A neutral Sb interstitial in BaPtSb (P-6m2) (24-atom cell) was studied in GGA-PBEsol, where its displacement d_max of the most displaced host atom equals 2.669 angstrom.

Within r²SCAN, neutral F_i in NaAuF4 (sodium gold fluoride) (I4/mcm) (24-atom simulation cell) is found to have a displacement d_max of the most displaced host atom of 0.218 angstrom.

Neutral H_i in intermetallic WCu (P4/mmm) (32-atom simulation cell) was studied in GGA-PBE, where its displacement d_max of the most displaced host atom equals 0.088 angstrom.

Neutral Li_i in BaGa4Se7 (barium gallium selenide) (Pc) (24-atom simulation cell) was studied in r²SCAN, where its displacement d_max of the most displaced host atom equals 1.064 angstrom.

Within GGA-PBE, neutral N_i in AlN (aluminum nitride) (I4/mmm) (biaxial ε∥ = -2% on (001), 32 atoms/cell) is found to have a displacement d_max of the most displaced host atom of 0.641 angstrom.

Neutral Cu_i in Sn5Si (tin silicide) (P-3m1) (36-atom simulation cell) was studied in GGA-PBEsol, where its displacement d_max of the most displaced host atom equals 0.133 angstrom.

Neutral C_i in ReRuB4 (rhenium ruthenium boride) (P-6m2) (24-atom simulation cell) was studied in r²SCAN, where its displacement d_max of the most displaced host atom equals 0.863 angstrom.

Neutral B_i in intermetallic ZrAl3 (C2/m) (32-atom simulation cell) was studied in GGA-PBE, where its displacement d_max of the most displaced host atom equals 0.496 angstrom.

A neutral Zr interstitial in HfZrO3S (Pmm2) (24-atom cell) was studied in GGA-PBEsol, where its displacement d_max of the most displaced host atom equals 0.551 angstrom.

Neutral Ar_i in intermetallic Mg2Sc (P6_3/mmc) (24-atom simulation cell) was studied in r²SCAN, where its displacement d_max of the most displaced host atom equals 0.365 angstrom.

Within GGA-PBEsol, neutral Br_i in V2ScN2Br (P-6m2) (24-atom simulation cell) is found to have a displacement d_max of the most displaced host atom of 1.699 angstrom.

Within GGA-PBEsol, neutral F_i in S (P3_121) (24-atom simulation cell) is found to have a displacement d_max of the most displaced host atom of 1.136 angstrom.